First-principles data

formula & symmetry & theory & remark & formation enthalpy [eV per atom] \\
\hline
Sc2TiGaC & P4/mmm & RPA@r²SCAN & - & -0.69 \\
Hf3NbCN3 & Pmm2 & optB88-vdW & doubtful: it includes the strain energy of another functional's geometry & -1.72 \\
CHf₂Mg & R3m & MS-B86bl & - & -0.50 \\
MgO₆Sn₂Zn & Imm2 & MACE-MPA-0 (machine-learned potential) & - & -1.75 \\
GeO₈Ti₃ & Pmmm & BEEF-vdW & - & -2.70 \\
Cs2Ge2O3 & R-3m & GAM & - & -1.28 \\
Mg₅Ti₃ & I4/mmm & rev-vdW-DF2 & - & 0.21 \\
Br₂F₂PdRb₂ & Pmm2 & PET-MAD-S 1.6 (machine-learned potential) & - & -1.92 \\
CdHg₃S₃Se & R3m & WC & doubtful: it includes the strain energy of another functional's geometry & -0.27 \\
K4Cu4Se3S & Imm2 & vdW-DF-cx & doubtful: it includes the strain energy of another functional's geometry & -0.73 \\
Au₃Cr₂NiPd₂ & Fmmm & BEEF-vdW & - & 0.02 \\
AlCu₄Ti & F4̄3m & DFT-r2SCAN & - & -0.13 \\
RbSe₂Y & R3m & SG4 & - & -1.69 \\
KLiTlTaSe4 & I222 & DFT-r2SCAN & - & -1.07 \\
CsKNa2Se2 & P4mm & PET-OMat-S (machine-learned potential) & - & -1.09 \\
CuIrSc₂ & Fm3̄m & LAK & - & -0.78 \\